crystal & space group & case & theory & remark & result \\
\hline
AlSc4N5 & R-3m, No. 166 & - & SevenNet-l3i5 (machine-learned potential) & - & formation energy -1.76 eV per atom \\
CoBa2Se2O6Cl2 & Pnnm, No. 58 & -1.5% uniaxial strain along [010], other dimensions held & DFT (PBEsol) & doubtful & hole mass (harmonic mean over directions) 6.286 m_e \\